{"compound": "(100)-oriented BaAuAgGe₂ surface", "space_group": "I4̄m2", "system": "6.9-Å-thick slab", "method": "r2SCAN meta-GGA", "mean distance to the nearest neighbour [Å]": 2.740, "distance between the film's outermost nuclei [Å]": 4.967, "shortest distance between two atoms [Å]": 2.492}
{"compound": "(112̄0)-oriented TaW₃N₄ surface", "space_group": "P6̄m2", "system": "5.7-Å-thick slab", "method": "r2SCAN meta-GGA", "mean distance to the nearest neighbour [Å]": 2.088, "distance between the film's outermost nuclei [Å]": 4.211, "shortest distance between two atoms [Å]": 2.043}
{"compound": "(101)-oriented Zr₅Ru₄Ni surface", "space_group": "P4/mmm", "system": "9.5-Å-thick slab", "method": "r2SCAN meta-GGA", "mean distance to the nearest neighbour [Å]": 2.627, "distance between the film's outermost nuclei [Å]": 8.573, "shortest distance between two atoms [Å]": 2.498}
{"compound": "Hf3Ta2S2Se8", "space_group": "Cm", "system": "sheet, 1 layer", "method": "r²SCAN+D3(BJ)", "mean distance to the nearest neighbour [Å]": 2.584, "height between the outermost atoms [Å]": 3.395, "lattice constant a [Å]": 3.616, "lattice constant b [Å]": 31.38}
{"compound": "calcium-intercalated graphite (CaC₆)", "system": "(101̄0)-oriented surface, 3.7-Å-thick slab", "method": "r2SCAN meta-GGA", "mean distance to the nearest neighbour [Å]": 1.517, "distance between the film's outermost nuclei [Å]": 5.010, "shortest distance between two atoms [Å]": 1.279}
{"compound": "Y3Rh", "space_group": "Pnma", "system": "(100) surface, 7.1 Å film", "method": "r2SCAN meta-GGA", "mean distance to the nearest neighbour [Å]": 2.717, "distance between the film's outermost nuclei [Å]": 6.281, "shortest distance between two atoms [Å]": 2.591}
{"compound": "(0001)-oriented Rh₂NiAl₄ surface", "space_group": "R3̄m", "system": "13.3-Å-thick slab", "method": "r2SCAN meta-GGA", "mean distance to the nearest neighbour [Å]": 2.472, "distance between the film's outermost nuclei [Å]": 11.53, "shortest distance between two atoms [Å]": 2.450}
{"compound": "(110)-oriented NaO surface", "space_group": "Cmce", "system": "4.3-Å-thick slab", "method": "HSE06 hybrid DFT", "mean distance to the nearest neighbour [Å]": 1.879, "distance between the film's outermost nuclei [Å]": 2.894, "shortest distance between two atoms [Å]": 1.499}
{"compound": "(010)-oriented ScIn₂N₃ surface", "space_group": "Immm", "system": "4.6-Å-thick slab", "method": "HSE06 hybrid DFT", "mean distance to the nearest neighbour [Å]": 2.245, "distance between the film's outermost nuclei [Å]": 2.343, "shortest distance between two atoms [Å]": 2.181}
{"compound": "(010)-oriented Ti₅FeN₆ surface", "space_group": "C2/m", "system": "4.5-Å-thick slab", "method": "r2SCAN meta-GGA", "remark": "not the ground state", "mean distance to the nearest neighbour [Å]": 2.041, "distance between the film's outermost nuclei [Å]": 2.930, "shortest distance between two atoms [Å]": 1.996}
{"compound": "(112̄0)-oriented Ta₂V₂CN₃ surface", "space_group": "P3m1", "system": "7.8-Å-thick slab", "method": "r2SCAN meta-GGA", "mean distance to the nearest neighbour [Å]": 1.912, "distance between the film's outermost nuclei [Å]": 6.730, "shortest distance between two atoms [Å]": 1.822}
{"compound": "(100)-oriented UFe₂Si₂ surface", "space_group": "I4/mmm", "system": "3.9-Å-thick slab", "method": "DFT (PBEsol)", "remark": "doubtful", "mean distance to the nearest neighbour [Å]": 2.142, "shortest distance between two atoms [Å]": 2.060}
{"compound": "TiCoAgAl", "space_group": "P4mm", "system": "(110) surface, 12.1 Å film", "method": "r2SCAN meta-GGA", "mean distance to the nearest neighbour [Å]": 2.497, "distance between the film's outermost nuclei [Å]": 10.31, "shortest distance between two atoms [Å]": 2.330}
{"compound": "W2B", "space_group": "I4/mcm", "system": "(101) surface, 3.6 Å film", "method": "r2SCAN meta-GGA", "mean distance to the nearest neighbour [Å]": 2.181, "distance between the film's outermost nuclei [Å]": 2.107, "shortest distance between two atoms [Å]": 1.976}
{"compound": "(101̄1)-oriented Mn₃Ga₄ surface", "space_group": "R3̄m", "system": "7.1-Å-thick slab", "method": "r2SCAN meta-GGA", "mean distance to the nearest neighbour [Å]": 2.549, "distance between the film's outermost nuclei [Å]": 5.896, "shortest distance between two atoms [Å]": 2.492}
{"compound": "PbClI", "space_group": "P3m1", "system": "2D sheet, 4 monolayers", "method": "r²SCAN+rVV10", "mean distance to the nearest neighbour [Å]": 3.024, "height between the outermost atoms [Å]": 22.36, "mean spacing of the layers [Å]": 6.340}
{"compound": "Rh4Pt", "space_group": "I4/m", "system": "(101) surface, 9.7 Å film", "method": "r2SCAN meta-GGA", "mean distance to the nearest neighbour [Å]": 2.608, "distance between the film's outermost nuclei [Å]": 8.660, "shortest distance between two atoms [Å]": 2.557}
{"compound": "(010)-oriented K₂W₂O₇ surface", "space_group": "P2₁/c", "system": "13.7-Å-thick slab", "method": "HSE06 hybrid DFT", "mean distance to the nearest neighbour [Å]": 1.967, "distance between the film's outermost nuclei [Å]": 12.01, "shortest distance between two atoms [Å]": 1.748}
{"compound": "(112̄0)-oriented Sr₄Te₃ surface", "space_group": "R3̄m", "system": "11.5-Å-thick slab", "method": "r2SCAN meta-GGA", "mean distance to the nearest neighbour [Å]": 3.259, "distance between the film's outermost nuclei [Å]": 9.565, "shortest distance between two atoms [Å]": 3.211}
{"compound": "(110)-oriented Sc₃Co₂Pd surface", "space_group": "P4/mmm", "system": "6.7-Å-thick slab", "method": "r2SCAN meta-GGA", "mean distance to the nearest neighbour [Å]": 2.680, "distance between the film's outermost nuclei [Å]": 4.574, "shortest distance between two atoms [Å]": 2.594}
{"compound": "(100)-oriented Pd₇Ni₅ surface", "space_group": "C2/m", "system": "5.4-Å-thick slab", "method": "r2SCAN meta-GGA", "mean distance to the nearest neighbour [Å]": 2.523, "distance between the film's outermost nuclei [Å]": 3.832, "shortest distance between two atoms [Å]": 2.430}
{"compound": "(101)-oriented RuCuAl₄ surface", "space_group": "P4/mmm", "system": "13.4-Å-thick slab", "method": "DFT (PBEsol)", "mean distance to the nearest neighbour [Å]": 2.469, "distance between the film's outermost nuclei [Å]": 11.34, "shortest distance between two atoms [Å]": 2.411}
{"compound": "(110)-oriented VWSn surface", "space_group": "I4/mmm", "system": "4.5-Å-thick slab", "method": "DFT (PBEsol)", "mean distance to the nearest neighbour [Å]": 2.561, "distance between the film's outermost nuclei [Å]": 2.599, "shortest distance between two atoms [Å]": 2.440}
{"compound": "Cs4BeP2", "space_group": "R-3m", "system": "(11-20) surface, 9.0 Å film", "method": "HSE06 hybrid DFT", "mean distance to the nearest neighbour [Å]": 2.822, "distance between the film's outermost nuclei [Å]": 6.559, "shortest distance between two atoms [Å]": 1.995}